formula; symmetry; system; functional; result
ZrN; -; (10-10)-oriented film, around 8 angstroms thick, outermost zirconium swapped out for hafnium; vdW-DF-C09; electron work function 3.18 eV
In2PAs; R3m; (11-20) surface, 10.7 Å film; HSE06 hybrid DFT; computed min. direct gap 1.420 eV
NbWS2Te2; No. 187; In_W center, sublattice concentration 1/4; optB88-vdW; density of states within about 0.4 eV of the Fermi energy 0.700 states/eV per atom
Ba2SrPbO; No. 123; -; GGA-PBEsol; computed bandgap 0.00 eV